DFT results

Formula  Symmetry  Functional  Energy of mixing ΔE_mix (reference states: MoCo₃ and WCo₃, both in space group I4/mmm) [meV/atom]  Poisson's ratio (Hill)  Polycrystalline longitudinal sound velocity [km s⁻¹]  Aggregate shear-wave velocity V_S [km s⁻¹]  Elastic-constant Debye temperature T_D [K]
MoWCo₆  Cmmm, no. 65  PBEsol  -0.046  0.285  6.366  3.490  516.8